{"compound": "CuO8Pd4", "space_group": "R3m", "method": "r2SCAN", "near-Fermi-level density of states (DOS, window half-width ≈ 0.4 eV) [states/eV per atom]": 0.386, "electron spin polarization in an energy window around EF [%]": 13.76, "highest Γ-point phonon frequency of the simulation cell [cm^-1]": 576.0, "maximum local spin moment [μ_B]": 0.787, "ΔH_mix relative to Cu5O8 (F-43m) and Pd5O8 (F-43m) [meV per atom]": -7.046}
{"compound": "Ag3Al2Sr", "space_group": "Cmcm", "system": "V_Ag^{0} defect (8-fold site), 24-atom supercell, elemental reference states", "method": "HSE06", "remark": "doubtful: it includes the strain energy of another functional's geometry", "defect formation enthalpy ΔHf [eV]": 0.93}
{"compound": "S3Sn2Te", "space_group": "Pm", "system": "Ge_Sn defect (site 2 of 4), substitution level 1/8", "method": "optB88-vdW", "near-Fermi-level density of states (DOS, window half-width ≈ 0.4 eV) [states/eV per atom]": 0.204}
{"compound": "AsCd2Sb3Sn2", "space_group": "C2", "system": "He_i^{0} defect, 32-atom supercell, elemental reference states", "method": "SCAN", "remark": "doubtful: it includes the strain energy of another functional's geometry", "defect formation enthalpy ΔHf [eV]": 0.41}
{"compound": "As2BaMnO8", "space_group": "C2/m", "method": "OFR2", "remark": "not the ground state", "maximum local spin moment [μ_B]": 2.671}
{"compound": "CHfNTa", "space_group": "P3m1", "system": "B_C defect, substitution level 1/9", "method": "MACE-MPA-0 (machine-learned potential)", "energy of substitution [eV]": 0.80}
{"compound": "In3Au3PdSn2", "space_group": "P3m1", "system": "neutral In vacancy (4-fold site), 36-atom cell, from the pure elements", "method": "vdW-DF-C09", "remark": "doubtful: it includes the strain energy of another functional's geometry", "defect formation enthalpy ΔHf [eV]": 1.01}
{"compound": "Pd2W", "space_group": "Immm", "method": "r2SCAN+rVV10", "near-Fermi-level density of states (DOS, window half-width ≈ 0.4 eV) [states/eV per atom]": 0.518}
{"compound": "HfN4Sc4 (10-11)", "space_group": "R-3m", "system": "t_film = 5.5 Å", "method": "PBEsol", "calculated VBM–CBM gap [eV]": 0.00}
{"compound": "hexagonal yttrium indate", "space_group": "P6_3cm", "system": "Au_In defect, substitution level 1/6", "method": "PBEsol", "energy of substitution [eV]": 4.40}
{"compound": "Ag4BaZn4 (101)", "space_group": "I4/m", "system": "t_film = 8.1 Å", "method": "r2SCAN+SOC", "work function Φ [eV]": 3.54}
{"compound": "PtNiSi", "space_group": "P4/nmm", "system": "In substituting for Si, 1 in 8", "method": "PBEsol+DMFT", "largest long-lived d-shell local moment in the paramagnetic state [μ_B]": 0.026, "largest instantaneous d-shell moment m_inst [μ_B]": 0.956}
{"compound": "Br2Cl4K2Ru (100)", "space_group": "I4/mmm", "system": "t_film = 10.4 Å", "method": "HSE06", "calculated VBM–CBM gap [eV]": 1.58}
{"compound": "paraelectric PS3Sn", "system": "Se_P defect, substitution level 1/8", "method": "rMS-RPBEl", "cell spin magnetic moment [μ_B]": 1, "maximum local spin moment [μ_B]": 0.323}
{"compound": "NSc3Zn", "space_group": "R-3c", "method": "r2SCAN", "cell parameter a [Å]": 6.179, "unit-cell edge length c [Å]": 15.18, "ρ_calc [g/cm³]": 4.253, "⟨dNN⟩ [Å]": 2.325, "minimum distance between any two atoms [Å]": 2.205}
{"compound": "AuGaZr6", "space_group": "Pm-3", "system": "Si_Ga defect, substitution level 1/4", "method": "PBEsol", "near-Fermi-level density of states (DOS, window half-width ≈ 0.4 eV) [states/eV per atom]": 0.849}
{"compound": "Co2Fe3Mn (010)", "space_group": "Cmmm", "system": "t_film = 11.9 Å", "method": "PBEsol", "near-Fermi-level density of states (DOS, window half-width ≈ 0.2 eV) [states/eV per atom]": 1.059, "electron spin polarization in an energy window around EF [%]": 20.16, "maximum local spin moment [μ_B]": 2.807}
{"compound": "SiO2", "space_group": "P-1", "system": "Pt substituting for Si (site 1 of 2), 1 in 12", "method": "r2SCAN", "mean dopant–neighbour distance over the 4 closest atoms [Å]": 1.927, "per-atom volume change ΔV/V0 [%]": 5.754}
{"compound": "CoNbRu5Ta3", "space_group": "Cm", "method": "GAM", "near-Fermi-level density of states (DOS, window half-width ≈ 0.4 eV) [states/eV per atom]": 0.620}
{"compound": "As4CdHg", "space_group": "F222", "method": "WC", "remark": "doubtful: it includes the strain energy of another functional's geometry", "ΔH_mix relative to CdAs2 (I4122) and HgAs2 (I4122) [meV per atom]": 5.759}
{"compound": "BaGaGeH (11-20)", "space_group": "P3m1", "system": "t_film = 8.6 Å", "method": "HISS+SOC", "EA [eV]": 2.90}
{"compound": "BaHgS4Sn", "space_group": "Ama2", "system": "V_Hg^{0} defect, 28-atom supercell, elemental reference states", "method": "r2SCAN+D3(BJ)-ATM", "defect formation enthalpy ΔHf [eV]": 3.20}
{"compound": "AlTa2W (110)", "space_group": "P4/mmm", "system": "t_film = 7.0 Å", "method": "PBEsol", "calculated VBM–CBM gap [eV]": 0.00}
{"compound": "CuSTeY (010)", "space_group": "P2_1/c", "system": "t_film = 7.4 Å", "method": "r2SCAN", "EA [eV]": 4.13}
{"compound": "SnGe5", "space_group": "P63mc", "system": "Bi substituting for Ge (site 4 of 5), 1 in 40", "method": "PBEsol", "calculated highest occupied to lowest unoccupied eigenvalue gap [eV]": 0.000}
{"compound": "S6SnTaV", "space_group": "Cm", "method": "MS-B86bl", "electron spin polarization in an energy window around EF [%]": 83.48, "maximum local spin moment [μ_B]": 1.649}
{"compound": "Ta3TiC4", "space_group": "I4/mmm", "system": "(100) surface, 6.6 Å film", "method": "PET-OMAD-S (machine-learned potential)", "surface energy γ [J/m2]": 1.77}
{"compound": "Mg2Pd2Sc", "space_group": "P-3m1", "method": "TM", "near-Fermi-level density of states (DOS, window half-width ≈ 0.2 eV) [states/eV per atom]": 0.560}
{"compound": "Al5Fe4Ni", "space_group": "P4/mmm", "method": "BEEF-vdW", "magnetic moment [μ_B/atom]": 0.05}
{"compound": "Ag2AuS2", "space_group": "I4/mmm", "system": "Se_S defect, substitution level 1/10", "method": "r2SCAN+D3(BJ)", "cell parameter a [Å]": 3.631, "unit-cell edge length c [Å]": 15.46, "mean dopant–neighbour distance over the 5 closest atoms [Å]": 2.595, "per-atom volume change ΔV/V0 [%]": 1.191}
{"compound": "AsNaS2 (100)", "space_group": "C2/c", "system": "t_film = 13.2 Å", "method": "r2SCAN+rVV10", "remark": "doubtful: it includes the strain energy of another functional's geometry", "surface energy γ [J/m2]": 0.41}
{"compound": "AsHf (010)", "space_group": "Cmcm", "system": "t_film = 9.7 Å", "method": "HSE06", "near-Fermi-level density of states (DOS, window half-width ≈ 0.2 eV) [states/eV per atom]": 0.461}